Simulation summary

Crystal, Symmetry, Case, Method, Remark, Total magnetic moment per atom [μB per atom]
triclinic Ba₂LaRuO₆, P-1, "(100) plane strained biaxially by +1%, remaining dimensions unchanged", DFT-PBEsol, not the ground state, 0.30
Co2Ni3Ag, P4/mmm, +0.75% biaxial strain in the (001) plane, DFT-r2SCAN, -, 0.99
cubic PtCoSi, F-43m, in the PtPdSi lattice, SCAN, -, 0.31
cubic CrMn₂Ru, Fm-3m, in the CrMn₂Ni lattice, OFR2, doubtful, 1.00